First-principles data

wurtzite AlN, Al vacancy, spin magnetic moments of 2 and 1 μB in charge states -1 and -2, respectively; HISS (remark: such values missed their lab check); photon energy of vertical emission on electron capture at charge -1, if radiative: 2.81 eV; vertical photoionization energy for electron emission from charge state -2: 4.59 eV; E_em for hole capture at q = -2 (vertical, if radiative): 2.03 eV; vertical photoionization energy for hole emission from charge state -1: 3.81 eV